We ran HSE06 on C on Al's site next to Mg on Al's site in α-Al2O3 (R-3c) (charge +2, spin 1, about C1 symmetry, nucleus: O with 3 Al at 1.86 to 2.06 Å, 2.75 Å from the atom with the most spin) and found that its Fermi contact hyperfine coupling a_iso of ¹⁷O is -25.0 MHz, its A_dip(¹⁷O) (A∥ = A_iso + 2A_dip) is -58.7 MHz, its ¹⁷O NQCC is -12.2 MHz, its EFG asymmetry parameter η is 0.23, its site spin magnetisation (Voronoi-cell integration) is 0.752 electrons and its Ns↑ − Ns↓ in the atom's PAW sphere is 0.012 electrons.

When a calcium–tungsten defect pair (Ca_Hf–W_Hf) in monoclinic hafnium oxide (charge +1, spin 1/2, about C1 symmetry, nucleus: O with 3 Hf at 2.04 to 2.19 Å, 2.8 Å from the atom with the most spin) is calculated with PBEsol on HSE06 geometries (remark: this charge is never the stable one), the Fermi contact hyperfine coupling a_iso of ¹⁷O is -5.12 MHz, the A_dip(¹⁷O) (A∥ = A_iso + 2A_dip) is -10.6 MHz and the site spin magnetisation (Voronoi-cell integration) is 0.067 electrons.